Simulation summary

## Ag₄Al₇ [P1], neutral interstitial N atom, supercell size: 33 atoms
r2SCAN meta-GGA results
greatest distance moved by any host atom: 0.369 Å

## V₄Pd₄Ag₃Au [C2]
PBEsol+DMFT results
largest long-lived d-shell local moment in the paramagnetic state: 1.136 μ_B
largest equal-time local magnetic moment of any d shell: 2.323 μ_B
quasiparticle mass renormalization: 1.923

## In₄P₃As [Pmm2]
vdW-DF-cx results
calculated largest gap near E_F: 0.225 eV
calculated occupied-unoccupied gap: 0.225 eV

## CrIrCo₂ [Cmcm]
DFT (PBEsol) results
remark: without LO-TO splitting
highest Γ-point phonon frequency: 292 cm⁻¹

## Bi₂Sb₂S₃Se₃, neutral antisite S on the Bi sublattice (3-fold site) in a sheet, supercell size: 30 atoms
DFT (PBEsol) results
remark: doubtful: it relaxed to a cell whose proportions differ from the given one's by over 8%
electron affinity χ: 5.30 eV

## SnVPtS₆ [Cm]
r2SCAN+rVV10 results
largest local magnetic moment (spin contribution): 1.231 μ_B

## Au₃Ag₂ [P4/m], neutral antisite Ag on the Au sublattice (next to 8 Ag and 4 Au), supercell size: 30 atoms
r2SCAN meta-GGA results
near-Fermi-level density of states (DOS, window half-width ≈ 0.4 eV): 0.248 states/eV per atom

## Ta₂Mn [I4/mmm], (001) face, 9.7-Å-thick slab
HSE03 results
near-Fermi-level density of states (DOS, window half-width ≈ 0.2 eV): 0.684 states/eV per atom

## AsP₂S₆ [P-31m]
r2SCAN+rVV10 results
near-Fermi-level density of states (DOS, window half-width ≈ 0.4 eV): 0.332 states/eV per atom
enthalpy of mixing ΔH_mix from the P-3m1 end members AsS₂ and PS₂: -16.68 meV atom⁻¹

## Sc₂ZrCoCu₂Al₃ [Amm2], (010) face, 17.0-Å-thick slab
PET-OMat-S (machine-learned potential) results
surface formation energy: 1.41 J/m²

## Ti3MoC3N [R3m], (11-20) surface, 4.5 Å film
r2SCAN+SOC results
work function: 3.96 eV

## HfRhPdSn [F-43m]
DFT (PBEsol) results
near-Fermi-level density of states (DOS, window half-width ≈ 0.2 eV): 0.575 states/eV per atom
mean carrier speed at the Fermi energy: 3.888 10⁵ m/s

## plutonium monoarsenide [Fm-3m]
HSE12s results
total magnetic moment per atom: 2.50 Bohr magnetons per atom
experiment: saturation moment per atom 0.335 μB

## Re₂SeTe₃ [P-1], isolated sheet, 1 layer thick
r2SCAN+rVV10 results
calculated electronic band gap: 1.10 eV

## ZrCo₂Zn [P4/mmm], neutral antisite Zr on the Zn sublattice, 32-atom cell, μ_i = μ_i(pure element)
MACE-MPA-0 (machine-learned potential) results
formation enthalpy: -0.13 eV

## CsRbTlCl₅ [Imm2]
r2SCAN meta-GGA results
enthalpy of mixing ΔH_mix from the I4mm end members Cs₂TlCl₅ and Rb₂TlCl₅: 2.190 meV atom⁻¹

## La4AlSn3 [Pmm2]
DFT-LDA results
near-Fermi-level density of states (DOS, window half-width ≈ 0.4 eV): 0.845 states/eV per atom

## Sc₃PtNi₂ [P4/mmm], Zr substitutional on Sc (8-fold site), 1 out of 12
r2SCAN+rVV10 results
remark: doubtful
substitutional energy: 0.19 eV

## MgLa2CoC [P4/mmm], Al substituting for Co, 1 in 6
DFT (PBEsol) results
near-Fermi-level density of states (DOS, window half-width ≈ 0.4 eV): 0.696 states/eV per atom

## Ir₂B₃ [P6₃/mmc], neutral interstitial He atom, Ir-rich limit, 70-atom supercell
r2SCAN meta-GGA results
remark: doubtful: the cells may differ in a second way, such as a distortion that only some of them made, so their differences needn't come from the stated change
formation enthalpy: 3.21 eV

## Al₅P₂As₃ [C2], (100) face, 13.3-Å-thick slab
HSE06 hybrid DFT results
valence band maximum below the vacuum level: 5.33 eV

## Zn₂SbNi₃O₈ [R-3m], Au substitutional on Zn, 1 out of 4
r2SCAN meta-GGA results
remark: not the ground state
near-Fermi-level density of states (DOS, window half-width ≈ 0.4 eV): 0.260 states/eV per atom
spin polarization ratio near the Fermi energy: 89.21 %
net spin magnetic moment per cell: 9 μ_B
largest local magnetic moment (spin contribution): 1.437 μ_B

## V₃Cr₄ [R3m]
SevenNet-l3i5 (machine-learned potential) results
Hill shear modulus: 65.96 GPa
Hill-averaged Young's modulus: 181.2 GPa
elastic stiffness c11: 342.0 GPa
elastic stiffness c12: 195.8 GPa
elastic stiffness c13: 191.2 GPa
elastic stiffness c33: 313.8 GPa

## Mg₂AuAl [Fmmm]
optPBE-vdW results
near-Fermi-level density of states (DOS, window half-width ≈ 0.4 eV): 0.364 states/eV per atom
enthalpy of mixing ΔH_mix from the I4/mmm end members Mg₃Al and Au₃Al: -243.9 meV atom⁻¹